Calculated properties

When Ruddlesden-Popper Ba2PbO4 (I4/mmm) is calculated with r2SCAN+rVV10, the formation energy is -2.3 eV/atom. We ran DFT (r2SCAN) on C15 YNi₂ and found that its formation energy is -0.4 eV/atom. We ran DFT (r2SCAN) on Zr4IrGa (P4/mcc) (remark: the magnetic order is undecided) and found that its net magnetic moment is 0.0 μB/atom. When SrLaAu₃ (Cmcm) is calculated with PBEsol, harmonic, the lowest optical phonon at Γ (negative if imaginary) by PBEsol is 27 cm⁻¹, the highest phonon at Γ without the LO shift by PBEsol is 140 cm⁻¹, the lowest phonon among the waves that double the cell (negative if imaginary) by PBEsol is 14 cm⁻¹, the most imaginary phonon (negative, or 0 if there is none) by PBEsol is 0 cm⁻¹, the top of the phonon spectrum by PBEsol is 148 cm⁻¹ and the mean phonon frequency by PBEsol is 82 cm⁻¹. When CrIn4 (Im-3m) is calculated with DFT (r2SCAN), the net magnetic moment is 0.0 μB/atom. When Cu₃Se₂ (P4̄2₁m) is calculated with DFT (r2SCAN), the bulk modulus is 83 GPa. When the (132) V₈MoTc₂ surface (C2/m) is calculated with DFT (r2SCAN), the surface energy is 3.2 J/m2. When LaNi₂H₆ (P6/mmm) is calculated with DFT (r2SCAN), the formation energy is -0.5 eV/atom. We ran hybrid DFT (HSE06) on BaZn(CO₃)₂ (R3) and found that its calculated band gap is 5.7 eV. When Ba3BiO6 (P21/c) is calculated with r2SCAN+rVV10, the shear modulus is 27 GPa and the Young's modulus is 74 GPa. We ran DFT (r2SCAN) on Y(NO3)3 (R3) and found that its volume is 18 Å³/atom. When La₂Al₇ (P3̄m1) is calculated with DFT (r2SCAN), the bulk modulus is 73 GPa. We ran DFT (r2SCAN) on LiPdH3 (Pm-3m) and found that its calculated band gap is 0.0 eV. As measured, CdSe (F-43m) has a density of 5.74 g/cm³ (zincblende, 300 K). As measured, CdSe (P63mc) has a cohesive energy of 484 kJ/mol (heats of formation). When zinc-blende cadmium(II) selenide (F4̄3m) is calculated with DFT (r2SCAN), the density is 5.51 g/cm³, the energy above competing phases is -415 meV/atom and the cohesive energy is 2.56 eV/atom. When Sb₂AsS₂ (C2/m) is calculated with hybrid DFT (HSE06), the calculated least direct gap is 0.84 eV and the calculated band gap with spin-orbit coupling is 0.59 eV. We ran DFT (r2SCAN) on MgCo (Fd3̄m) and found that its calculated band gap is 0.0 eV.